Calculated properties

r2SCAN gives a-In-Ga-Zn-O (In:Ga:Zn = 1:4:1) containing an O_i defect (in the -1 charge state, O bonding to Ga, Ga and Zn at 1.85, 1.98 and 2.08 Å, respectively) (remark: a learned potential made the glass; a lower form of another sort isn't counted) a Bader charge on that O atom of -1.06 e.